First-principles data

Formula; Symmetry; Case; Theory; Remark; Relative permittivity εr (electronic contribution, averaged over directions); Directionally averaged long-wavelength refractive index
intermetallic LiTaPtZn; No. 216; -; PBEsol; doubtful; 21.64; 4.652
HgZn3S4; P3m1; -1% biaxial strain in the (0001) plane; r²SCAN; doubtful; 6.152; 2.480